First-principles data

* a-InGaZnO4 (low density, 5.24 g/cc), O atom (neighbours Ga at 1.86 Å (which has 3 O), Zn at 1.87 Å (4 O), In at 2.06 Å (6 O); 2.84 Å from the defect) at an O vacancy (charge 0; the missing O was bonded to 1 In, 1 Ga and 1 Zn; nearest metals Ga at 1.4 Å, Zn at 1.8 Å, In at 2.2 Å, Zn at 3.0 Å and In at 3.5 Å): r²SCAN (remark: such values missed their lab check; a learned potential made the glass) ¹⁷O C_Q 5.36 MHz, quadrupolar asymmetry 0.48